Formula & Space group & measured & Theory & Formation enthalpy [eV per atom] \\
\hline
Tl$_{2}$GeS$_{4}$ & P2$_{1}$/c, no. 14 & - & r2SCAN+rVV10 & -0.4 \\
ZnGeTe$_{2}$ & R3m, no. 160 & - & HSE06 & -0.2 \\
Cu3BeTe4 & I-42m & - & r2SCAN+rVV10 & -0.1 \\
AgBS$_{2}$ & Ima2, no. 46 & - & r2SCAN+rVV10 & -0.4 \\
Li$_{5}$Ag$_{2}$As & P4/mmm, no. 123 & - & r²SCAN & -0.4 \\
HfVO$_{3}$ & R3c, no. 161 & - & r2SCAN+U & -3.2 \\
rock-salt indium monotelluride & - & InTe (I4/mcm): formation enthalpy -17.2 kcal/mol (298 K) & r²SCAN & -0.4 \\
Ba$_{3}$SnO & P6$_{3}$/mmc, no. 194 & - & HSEsol & -1.5 \\
PdPt$_{3}$Th$_{2}$Se$_{8}$ & P-1, no. 2 & - & r2SCAN+rVV10 & -1.0 \\
LiLaMg$_{2}$ & Cmcm, no. 63 & - & r²SCAN & 0.0 \\
NaPrS2 & P4/mmm & - & r2SCAN+rVV10 & -2.0 \\
Tl$_{2}$Te$_{2}$O$_{7}$ & P1, no. 1 & - & r²SCAN & -0.9 \\